Calculated properties

2H-tungsten ditelluride, N_Te defect, in the growth that favours it most; r²SCAN+rVV10 with HSE06 band edges; formation energy ΔE_f with the Fermi level at the center of the bandgap 1.40 eV
α-Zr [P63/mmc], (10-10) surface, ending in Zr over Zr; r²SCAN; perpendicular relaxation of the outermost zirconium atoms away from the slab's central plane -0.12 Å
Mg3BN3 [P63/mmc], Be on B's site; r²SCAN with HSE06 band edges (remark: further charges may be stable); FWHM at 300 K of the luminescence from electron capture by a centre of charge 0 0.46 eV
Th2Tl (1 1 0) surface [I4/mcm, No. 140], a half-occupied layer of Th termination above 2 Tl; r²SCAN; electron work function 3.73 eV
KCa4(BO3)3 [Ama2], Be on B's site, site 4b at 0.25 0.33 0.82, in the growth that favours it most; r²SCAN with HSE06 band edges; formation energy ΔE_f with the Fermi level at the center of the bandgap -0.48 eV
FeSe2 [Pa-3], (110) surface, ending in half a plane of Se over FeSe and Se, from the bulk band edges; HSE; electron affinity 4.46 eV
Mg2NiO3 (1 0 1) surface [Immm, No. 71], MgO termination above NiO, from the bulk band edges; r²SCAN+U; ionization potential 4.98 eV
Li2AlO(BO3) [P2_1/c, No. 14], (1 0 0)-oriented surface, O termination above Li, from the bulk band edges; HSE; electron affinity 1.30 eV
Cd3TeSe2 [Fdd2], (010) surface, ending in Se over Cd2Te, from the bulk band edges; r²SCAN+rVV10; electron affinity 4.82 eV
Pb0.886Ge0.114Te [Fm-3m, No. 225], randomly substituted solid solution; HSE; calculated band-gap bowing -1.45 eV
MgCo6P4 (0001) surface [P-6m2, No. 187], Co3P3 termination above MgCo3P; r²SCAN; electron work function 5.11 eV
OsSbSe [P21/c], interstitial H; HSE; (+/0) thermodynamic transition level above the valence band edge 1.27 eV; (+/0) thermodynamic transition level below the conduction band edge 0.52 eV; (0/-) thermodynamic transition level above the valence band edge 1.27 eV; (0/-) thermodynamic transition level below the conduction band edge 0.52 eV
TaAs (tantalum arsenide) [I4_1md, No. 109], (1 0 1)-oriented surface, a half-occupied layer of As termination above Ta; r²SCAN; electron work function 4.69 eV
Sc3In2Ga (1 0 0) surface [P4/mmm, No. 123], In2Ga termination above 3 Sc; r²SCAN; electron work function 4.27 eV
Ga2SnSe4 [Cccm], (001) surface, ending in half a plane of Sn over Se; r²SCAN+rVV10; perpendicular relaxation of the outermost tin atoms away from the slab's central plane -0.58 Å
D022 HfGa3 [I4/mmm], (101) surface, ending in Ga over Ga and Hf and, on the other side, ending in Ga over Hf; r²SCAN; avg. surface energy γ_s 1.48 J/m²; mean surface stress (f_xx + f_yy)/2 (tension positive) 1.8 N/m